Calculations on an O atom (bonded to 2 In and 1 Zn at 1.95 to 2.21 Å) in low-density amorphous structure of InGaZnO4 at 5.53 grams per cubic centimetre (quenched structure 7, no defects) with LAK on r2SCAN geometries (remark: such values missed their lab check; a learned potential made the glass) yield a quadrupole coupling C_Q of ¹⁷O of 3.83 MHz.